Simulation summary

Formula; Symmetry; Method; Volume per atom [Å^3/atom]
monoclinic Na1 Pb1 Sb1 Te3; Cc; r²SCAN+rVV10; 32.4